{"compound": "Ru(0001) (clean surface)", "system": "surface Ru atom (bonded to H and 9 Ru; level with the adsorbate-free surface's top heavy atom; one of 4 alike) beside reacted H2 (split into 2 × H (on Ru)), adsorbed at an areal density of 0.99/nm²", "method": "r2SCAN ΔSCF on r2SCAN+rVV10 geometries", "remark": "other products may be lower", "ruthenium 3d5/2 electron binding energy below the Fermi level after calibration against a single experimental peak [eV]": 279.68, "ruthenium 3d5/2 core-electron binding energy shift (ΔCEBE) from the same level in the substrate [eV]": -0.32, "Ru 3d5/2 core-level shift excluding final-state screening, relative to the same line of the substrate [eV]": -0.25, "Ru 3d5/2 XPS shift due to final-state effects, measured from the substrate's own peak [eV]": -0.07}